DFT results

Te-doped tetragonal HfO₂ (P42/nmc) with 3.12% of the cation sites substituted, 0 GPa, Hf₃₁TeO₆₄ quasirandom supercell, single configuration | HSE06 hybrid DFT (remark: the same calculation in r2SCAN+rVV10 missed its lab check; the tetragonal cell is distorted, and is tetragonal only on average; the cell is held, and may deform if free; linear only in small fields; functionals disagree widely) | mean static permittivity (at fixed strain) 28.1 | lowest principal static permittivity (at fixed strain) 19.1 | middle principal static permittivity (at fixed strain) 31.9 | highest principal static permittivity (at fixed strain) 33.5
amorphous Si₃₆N₂₂C₂₈H₅₄ (SiCN:H, [H] = 39 at.%), one Ne atom, lowest-energy interstitial site of one cell, centre 2.67 Å from the nearest pristine host atom, shortest contact with the host Ne···H 2.67 Å | r2SCAN on r2SCAN+rVV10 geometries (remark: not checked against measurements; the glass is a bond-switching model) | solution energy (from the free gas, negative if bound) -0.05 eV
alpha-quartz GeO2 (P3121), vacancy of Ge, charge -3, spin 1/2, about C1 symmetry | DD-PBE0 on HSE06 geometries (remark: this charge is never the stable one) | net spin on all the Ge atoms -0.01 electrons | net spin on all the O atoms 1.01 electrons
Σ3 (112)[11̄0] symmetric tilt CSL boundary in CsCl-type RuAl with Ru substituted by Cl, 0.87 nm² per solute atom | RPBE (remark: not checked against measurements) | Rice-Wang change in the work of separation per solute atom (negative if embrittling) (solute at its most stable site on either fracture surface) -4.66 eV
MoO(NH₃)* → Mo(NH₂)(OH)* on the Mo/N-terminated β-Mo₂N(001) surface | rev-vdW-DF2 (remark: this method puts whole depositions too far uphill; the program warned about an electronic state) | reaction energy (each species adsorbed separately) -0.47 eV
P21/c Hf₀.₅Zr₀.₅O₂ co-doped with 6.25% Al and 3.12% Si on the cation sublattice, charge-compensated by vacancies on 1.56% of O sites, 0 GPa, Zr₁₅Hf₁₄Al₂SiO₆₃ quasirandom supercell, single configuration | HSE06 hybrid DFT (remark: not checked against measurements) | shortest edge of the pseudocubic cell 5.123 Å | middle edge of the pseudocubic cell 5.127 Å | longest edge of the pseudocubic cell 5.328 Å
Si-I, C interstitial paired with a substitutional C atom (Cᵢ–C_{Si}), charge 0, D2d symmetry, local vibrational mode: the highest of 3, mainly a stretch of C-C | HSE06 at r2SCAN's lattice (remark: the ground state's spin is unsure) | harmonic wavenumber (64-site cell, one k-point) 1182 cm-1
a-InGaO (In:Ga = 1:2), Ga atom (neighbours O at 1.87, 1.89 and 1.90 Å; H at 1.55 Å; nearest metal In at 3.02 Å; 1.55 Å from the defect) at interstitial H (charge -1; as H on metal; nearest metals Ga at 1.5 Å, In at 3.0 Å, In at 3.0 Å, Ga at 3.1 Å and Ga at 3.2 Å) | LAK on r2SCAN geometries (remark: such values missed their lab check; a learned potential made the glass; usually not the lowest form at this charge; the sign means little, as η is near 1) | quadrupole coupling C_Q of ⁷¹Ga 24.9 MHz | field-gradient asymmetry η 0.93
gas-phase reaction La(vinyl)3 → LaH(vinyl)2 + C2H2 | CCSD(T)//PBE0-D3(BJ) (remark: not checked against measurements; the saddle lies below the separated products) | activation enthalpy at 298 K (one step) 150.1 kJ/mol
Si0.5Ge0.5(100)-(2×1), with one H on each dimer atom, recoil ejection of SiH from the surface, kick 25° from the outward normal at a random open azimuth to the group SiH as a whole, which has 3 Si-Ge bonds to the surface and whose Si lies 1.47 Å below the highest atom, 1.22 nm² cell at 0 K | r2SCAN molecular dynamics (remark: not checked against measurements) | threshold recoil energy 7.88 eV | ratio of the threshold recoil energy to the frozen-atom removal energy 1.21
amorphous In-Zn oxide (In:Zn = 1:5), H atom (neighbours Zn at 1.67 Å (which has 3 O), Zn at 1.68 Å (3 O); nearest O at 2.27 and 2.49 Å) at interstitial H (charge 0; as H on metal; nearest metals Zn at 1.7 Å, Zn at 1.7 Å, In at 2.8 Å, Zn at 3.0 Å and In at 3.0 Å) | HSE06 on r2SCAN geometries (remark: a learned potential made the glass; the structure isn't a minimum in HSE06; this form is never the stable one in HSE06) | isotropic ¹H hyperfine coupling 412 MHz | principal ¹H hyperfine value (smallest in size) 411 MHz | principal ¹H hyperfine value (middle in size) 412 MHz | principal ¹H hyperfine value (largest in size) 413 MHz
breakup of surface-bound I2 into 2 adsorbed I on NbSi₂(101̄2) terminated by Si | r2SCAN+rVV10//rev-vdW-DF2 (remark: not checked against measurements) | reaction energy (each species adsorbed separately) -2.96 eV
first intermediate in the aqueous cleavage of the Si-P bond of SiH2(OH)-PH2 (a cluster model of phosphorus-doped silicon) by OH⁻, 3 further explicit waters, etchant at 1 mol/L, associative path; at this point: adduct | B3LYP-D4/C-PCM | Si-P distance (bond to the leaving group) 2.477 Å
free pair of neutral yttrium and xenon atoms, vs. Ecm, classical scattering on the repulsive part of V(r), lowest state found | scalar-relativistic PBE0 (remark: not checked against measurements) | momentum-transfer cross section (at 100 eV) 6.08 Å² | momentum-transfer cross section (at 300 eV) 3.63 Å² | momentum-transfer cross section (at 1000 eV) 1.92 Å² | momentum-transfer cross section (at 3000 eV) 1.02 Å²
N_O defect in a-In-Zn-O (In/Zn = 1/1), O site with Zn–O = 1.96 Å and In–O = 2.02, 2.14 Å before defect formation | HSE06 hybrid DFT (remark: a learned potential made the glass; not checked against measurements, and a related check on crystals missed; a single hole may be bound too weakly; one site in one model) | effective correlation energy U 0.35 eV
amorphous InGaZnO_x (In/Ga/Zn molar ratio 4/2/3), O atom (neighbours Zn at 1.93 Å (which has 4 O), Zn at 2.02 Å (4 O), In at 2.06 Å (5 O)), pristine structure from quench run 1 | HSE06 ΔSCF on r2SCAN geometries (remark: not checked against measurements; a learned potential made the glass) | core-level O 1s binding-energy shift (relative to its element's mean in the defect-free film) -0.67 eV
monoclinic HfO₂ (P2₁/c), substitutional C on the O site (C_{O}), charge +4, at a 3-fold site of O, C1 symmetry, local vibrational mode: the 3rd highest of 3 | RPBE at r2SCAN's lattice (remark: its lab check passed, but had no case like this; may lie within the host's longitudinal optical band) | harmonic wavenumber 839 cm-1
free pair of neutral chlorine and molybdenum atoms, for the lowest-energy unrestricted determinant found | scalar-relativistic r2SCAN | expectation value of S² (2 Å apart) 8.76
a-InGaZnO₄ (low density, 5.24 g/cc), O atom (bonded to 3 Ga; 2.58 Å from the defect) at an O vacancy (charge +2; the missing O was bonded to 1 In and 2 Ga; nearest metals Ga at 1.9 Å, Ga at 2.2 Å, In at 2.7 Å, Ga at 3.2 Å and Zn at 3.5 Å) | LAK on r2SCAN geometries (remark: such values missed their lab check; a learned potential made the glass) | quadrupole coupling C_Q of ¹⁷O 6.40 MHz
the gas-phase reaction SiH2I2 + NH3 → SiH2I(NH2) + HI | PBE0-D3(BJ) | reaction enthalpy at 298 K 21.9 kJ/mol | reaction entropy at 298 K and 1 bar 3 J/(mol K)
alpha-cristobalite SiO₂ (101) surface carrying 4.9 × 10¹⁴ single silanols/cm², band of the Si-O stretch of OH bonded to Hf and Si (mixed with the motion of the slab's own bonds; one mode per cell) at the reacting site before the step O-HfCl3* + H2O → O-HfCl2(OH)* + HCl (earlier: HfCl4 binds at O-H and loses Cl as HCl), cell area 1.6 nm² | r2SCAN+rVV10 (remark: less sure, as it couples to atoms that were held) | share of the named motion in the band 65 %
zinc-blende GaP (F-43m), Tc on Ga's site, net spin 1 μB at charge +1 and 0 μB at charge 0 | r2SCAN meta-GGA (remark: such energies were too low in their lab check) | vertical emission energy if radiative (electron capture at charge +1) 1.69 eV | vertical photoionization energy (hole release from charge +1) 0.15 eV
hydroxylated α-Al₂O₃ (0001) facet with bridge-bonded OH at a surface concentration of 15.3/nm², C atom (in C7H9Ru; bonded to 3 C and Ru) of the adsorbed product of the step O-H* + Ru(EtCp)2 → O-Ru(EtCp)* + EtCpH, 0.73 nm⁻² coverage | r2SCAN+rVV10 (remark: the product may have lower forms) | shortest bond length C-C 1.44 Å | longest bond length C-C 1.50 Å | bond length C-Ru 2.10 Å | height above the adsorbate-free surface's top heavy atom 3.4 Å
gaseous SeMe(tBu) | PBE0-D3(BJ) | dipole moment 1.55 D | HOMO energy -5.94 eV | theoretical HOMO-LUMO gap 5.69 eV | zero-point energy 417.5 kJ/mol | standard entropy at 298 K 382 J/(mol K) | harmonic wavenumber of the strongest infrared band 3109 cm-1